Computed values

NeHfCl3 (No. 194) by r²SCAN+rVV10 => smallest eigenvalue of the plasma frequency tensor 0.27 eV, solar absorptivity of a planar surface 70 %, quasi-static Q_LSPR (−ε_1/ε_2) at 633 nm 0.00, reflectance R at λ = 633 nm 35 %
HfGe (No. 63) by DFT (r2SCAN) => r2SCAN resistivity of a square wire of width 8 nm at room temperature 42.1 micro-ohm cm